First-principles data

Ba$_{3}$Fe$_{10}$O$_{20}$Sn (space group C2/m)
functional: r²SCAN+U shifted to the HSE06 gap
onset of direct absorption at 1 per μm: 3.95 eV
computed onset above band gap: 0.15 eV
onset of direct absorption at 10 per μm: 4.29 eV
direct absorption at 589 nm: 0.00 per μm
efficiency of an ideal solar cell 0.5 μm thick by direct absorption: 0.1 %

C$_{12}$H$_{14}$N$_{6}$Ni (space group P-1)
functional: r²SCAN+rVV10 shifted to the HSE06 gap
onset of direct absorption at 1 per μm: 4.50 eV
computed onset above band gap: 0.01 eV
onset of direct absorption at 10 per μm: 4.67 eV
direct absorption at 589 nm: 0.00 per μm
efficiency of an ideal solar cell 0.5 μm thick by direct absorption: 0.0 %

Br$_{4}$Cs$_{3}$Tl (space group P2/c)
functional: r²SCAN+rVV10 shifted to the HSE06 gap
onset of direct absorption at 1 per μm: 4.88 eV
computed onset above band gap: 0.13 eV
onset of direct absorption at 10 per μm: 5.14 eV
direct absorption at 589 nm: 0.00 per μm
efficiency of an ideal solar cell 0.5 μm thick by direct absorption: 0.0 %

ClF$_{8}$Nb (space group Pcca)
functional: r²SCAN+rVV10 shifted to the HSE06 gap
onset of direct absorption at 1 per μm: 5.67 eV
computed onset above band gap: 0.12 eV
onset of direct absorption at 10 per μm: 6.76 eV
direct absorption at 589 nm: 0.00 per μm
efficiency of an ideal solar cell 0.5 μm thick by direct absorption: 0.0 %

Rb$_{4}$H$_{4}$Te$_{2}$O$_{10}$·10H$_{2}$O (space group P-1)
functional: r²SCAN shifted to the HSE06 gap
onset of direct absorption at 1 per μm: 5.57 eV
computed onset above band gap: 0.37 eV
onset of direct absorption at 10 per μm: 6.08 eV
direct absorption at 589 nm: 0.00 per μm
efficiency of an ideal solar cell 0.5 μm thick by direct absorption: 0.0 %

AgCuScF6 (space group C2/c)
functional: r²SCAN shifted to the HSE06 gap
onset of direct absorption at 1 per μm: 3.48 eV
computed onset above band gap: 0.00 eV
onset of direct absorption at 10 per μm: 3.50 eV
direct absorption at 589 nm: 0.00 per μm
efficiency of an ideal solar cell 0.5 μm thick by direct absorption: 1.1 %

Ba$_{3}$Hf$_{2}$MnO$_{9}$ (space group P-3m1)
functional: r²SCAN+U shifted to the HSE06 gap
onset of direct absorption at 1 per μm: 3.75 eV
computed onset above band gap: 0.18 eV
onset of direct absorption at 10 per μm: 3.89 eV
direct absorption at 589 nm: 0.00 per μm
efficiency of an ideal solar cell 0.5 μm thick by direct absorption: 0.4 %

C$_{10}$H$_{5}$ClF$_{2}$N$_{2}$OS (space group P-1)
functional: r²SCAN+rVV10 shifted to the HSE06 gap
onset of direct absorption at 1 per μm: 3.72 eV
computed onset above band gap: 0.07 eV
onset of direct absorption at 10 per μm: 3.82 eV
direct absorption at 589 nm: 0.00 per μm
efficiency of an ideal solar cell 0.5 μm thick by direct absorption: 0.5 %

europium borohydride (space group Pbcn)
functional: r²SCAN shifted to the HSE06 gap
onset of direct absorption at 1 per μm: 3.74 eV
computed onset above band gap: 0.13 eV
onset of direct absorption at 10 per μm: 3.88 eV
direct absorption at 589 nm: 0.00 per μm
efficiency of an ideal solar cell 0.5 μm thick by direct absorption: 0.4 %

F$_{15}$ScZr$_{3}$ (space group R-3c)
functional: r²SCAN shifted to the HSE06 gap
onset of direct absorption at 1 per μm: 7.98 eV
computed onset above band gap: 0.08 eV
onset of direct absorption at 10 per μm: 8.41 eV
direct absorption at 589 nm: 0.00 per μm
efficiency of an ideal solar cell 0.5 μm thick by direct absorption: 0.0 %

Cl$_{7}$InK$_{2}$Sn$_{2}$ (space group Imm2)
functional: r²SCAN+rVV10 shifted to the HSE06 gap
onset of direct absorption at 1 per μm: 2.84 eV
computed onset above band gap: 0.00 eV
onset of direct absorption at 10 per μm: 3.35 eV
direct absorption at 589 nm: 0.00 per μm
efficiency of an ideal solar cell 0.5 μm thick by direct absorption: 6.5 %

SrCd2Cl6 (space group P-31m)
functional: r²SCAN+rVV10 shifted to the HSE06 gap
onset of direct absorption at 1 per μm: 5.55 eV
computed onset above band gap: 0.25 eV
onset of direct absorption at 10 per μm: 6.20 eV
direct absorption at 589 nm: 0.00 per μm
efficiency of an ideal solar cell 0.5 μm thick by direct absorption: 0.0 %